| crystal | space group | system | theory | work function [eV] |
|---|---|---|---|---|
| Sr4Au2N | I4/mmm | (100) surface, 5.1 Å film | rev-vdW-DF2 | 2.56 |
| orthorhombic platinum antimonide (Pt₃Sb₂) | Ibam, No. 72 | (010)-oriented surface, 11.0 Å film | r2SCAN+D3(BJ) | 4.78 |
| hexagonal Zr₆SnBi₂ intermetallic | P-62m, No. 189 | (10-10)-oriented surface, 6.7 Å film | AM05 | 3.19 |
| Sc4Ru3Fe | I4/mmm | (100) surface, 11.2 Å film | r2SCAN | 4.00 |
| hexagonal Nb₂Co₃Sn intermetallic | P6₃/mmc, No. 194 | (10-10)-oriented surface, 12.9 Å film | r2SCAN | 4.22 |
| hexagonal calcium vanadium germanide (CaVGe₃) | P6₃/mmc, No. 194 | (11-20)-oriented surface, 9.2 Å film | PBEsol | 4.42 |
| Sc3Te2S2 | C2/m | (110) surface, 10.7 Å film | PBEsol | 4.42 |
| monoclinic barium arsenide (BaAs₃) | P2₁/c, No. 14 | (010)-oriented surface, 11.7 Å film | HSEsol | 4.07 |
| monoclinic strontium iron nitride (SrFeN₂) | P2₁/c, No. 14 | (110)-oriented surface, 8.8 Å film | PBEsol | 2.12 |
| Fr₃Bi intermetallic | - | (110)-oriented film, about 10 Å thick, with Na for the outermost Fr | r2SCAN | 2.84 |
| Sc₂ZrNiAu₂Al₃ | - | (010)-oriented film, about 12 Å thick ({10-10} on the underlying hexagonal axes) | PBEsol | 3.85 |
| tetragonal CoPd₃ intermetallic | P4/mmm, No. 123 | (110)-oriented surface, 5.7 Å film | PBEsol | 5.02 |
| monoclinic barium disilicide (BaSi₂) | C2/m, No. 12 | (010)-oriented surface, 8.3 Å film | r2SCAN | 3.49 |
| rhombohedral CaCoNi₂Ga₄ intermetallic | R-3m, No. 166 | (11-20)-oriented surface, 10.0 Å film | AM05 | 3.93 |
| CaIrO3 | Cmcm | (110) surface, 9.0 Å film | GAM | 4.77 |
| AuCu2NiSn2 | C2/m | (100) surface, 19.5 Å film | PBEsol | 4.54 |